DFT results

The (110) surface of HgWO4 in C2/c was studied in r2SCAN (remark: may be polar), where its surface energy equals 1.0 J/m².
Within PBEsol, LiYGe in P-62m is found to have a shear modulus of 49 GPa and a Young's modulus of 118 GPa.